{"formula": "Ga3NbHf4", "sg": "I4/mmm, no. 139", "xc": "DFT-PBEsol", "density of states N(E) averaged over approximately E_F ± 0.2 eV [states/eV per atom]": 0.340}
{"formula": "Zr2PtNiGe2", "sg": "R3m", "xc": "DFT (r2SCAN)", "computed band-gap energy [eV]": 0.95}
{"formula": "Sr3RuO6", "sg": "C2/m", "case": "-1.5% uniaxial strain along [100], other dimensions held", "xc": "PBEsol+DMFT", "long-time d-shell moment in the paramagnet (maximum over sites) [μB]": 1.489, "largest instantaneous d-shell magnetic moment [μB]": 2.126, "quasiparticle mass enhancement factor m*/m_b": 2.428}
{"formula": "AlCrF6", "sg": "P4/mmm, no. 123", "case": "ordered P4/mmm structure with 67% unlike-atom pairs", "xc": "r²SCAN+rVV10", "magnetic moment [Bohr magnetons per atom]": 0.38}
{"formula": "Mn3Fe2Ni", "sg": "P3m1", "xc": "DFT-PBEsol", "incompressibility [GPa]": 253}
{"formula": "C2Cl16Si6", "sg": "P-1", "case": "at 3 GPa", "xc": "HSE06+D3", "remark": "doubtful", "harmonic mean of the directional hole effective masses [m₀]": 2.537}
{"formula": "TlAuI4", "sg": "C2/m, no. 12", "case": "0.5 GPa", "xc": "DFT (r2SCAN)", "longest I–X distance (X = first-shell neighbor) [Å]": 2.654, "relative volume change [%]": -4.327}
{"formula": "Cr3MnTe4", "sg": "P-42m, no. 111", "xc": "DFT (LDA)", "magnetic moment [Bohr magnetons per atom]": 0.07}